We ran r²SCAN+U on Fe₂PaHfO₈ (#119) and found that its nearest neighbours (Fe–O) is 1.83 Å, its nearest neighbours (Hf–O) is 2.12 Å and its nearest neighbours (Pa–O) is 2.18 Å.

When La₂Rh₄CuP₃ (#115) is calculated with r2SCAN, the nearest neighbours (Rh–P) is 2.33 Å, the nearest neighbours (Rh–Cu) is 2.43 Å and the nearest neighbours (La–Rh) is 3.13 Å.

When Cs₂Cu₃AcF₁₂ (#166) is calculated with r2SCAN, the nearest neighbours (Cu–F) is 1.88 Å, the nearest neighbours (Ac–F) is 2.54 Å and the nearest neighbours (Cs–F) is 2.84 Å.

When P₁₁I₃ (#8) is calculated with r²SCAN+rVV10, the nearest neighbours (P–P) is 2.19 Å and the nearest neighbours (P–I) is 2.46 Å.

We ran r2SCAN on Hf₄VRu₅ (#123) and found that its nearest neighbours (V–Ru) is 2.68 Å and its nearest neighbours (Hf–Ru) is 2.77 Å.

When Ba4PbSbO8 (Cmmm) is calculated with r2SCAN, the nearest neighbours (Sb–O) is 1.99 Å, the nearest neighbours (Pb–O) is 2.27 Å and the nearest neighbours (Ba–O) is 2.49 Å.

When Ti₂TaSe₆ (#162) is calculated with r²SCAN+rVV10, the nearest neighbours (Ti–Se) is 2.56 Å and the nearest neighbours (Ta–Se) is 2.57 Å.

When Zr2CoIrBi2 (Pm) is calculated with r2SCAN, the nearest neighbours (Zr–Co) is 2.64 Å, the nearest neighbours (Co–Bi) is 2.65 Å and the nearest neighbours (Zr–Ir) is 2.74 Å.

When CsPmSiO₄ (#11) is calculated with r2SCAN, the nearest neighbours (Si–O) is 1.62 Å, the nearest neighbours (Pm–O) is 2.35 Å and the nearest neighbours (Cs–O) is 3.04 Å.

When RuCuP (#31) is calculated with r2SCAN, the nearest neighbours (Cu–P) is 2.21 Å and the nearest neighbours (Ru–P) is 2.30 Å.

We ran r²SCAN+U on ScUO4 (P21/c) and found that its nearest neighbours (Sc–O) is 2.08 Å and its nearest neighbours (U–O) is 2.10 Å.

We ran r²SCAN+U on KMgMoF₆ (#74) and found that its nearest neighbours (Mg–F) is 1.89 Å, its nearest neighbours (Mo–F) is 2.06 Å and its nearest neighbours (K–F) is 2.63 Å.